The (010) surface of TiZrN (#12) (4.7 Å thick layer) was studied in HSE06, where its electron work function equals 3.22 eV.

Within PBEsol, MgZnGa6 (P4/mmm) is found to have a lattice parameter a of 4.066 angstrom and a c-axis lattice parameter of 8.421 angstrom.

Within HSE06, AgTl2KH4 (#44) is found to have a mean atomic volume of 19.8 Å3/atom.

Sc-site Y in ZrSc2Ba3O9 (#164) (1/4 substitution) was studied in r2SCAN, where its density of states within about 0.4 eV of the Fermi energy equals 0.838 states/eV per atom.